1. RuO4 adsorbed on Ru(0001), with a quarter layer of O in hcp hollows (2×2), coverage 0.99 per nm², intact: rev-vdW-DF2 (remark: partly dissociated, with a bond stretched by over 18%; at best metastable, as a reacted form is lower in r2SCAN+rVV10) closest bonding distance of adsorbate O to surface Ru 2.09 Å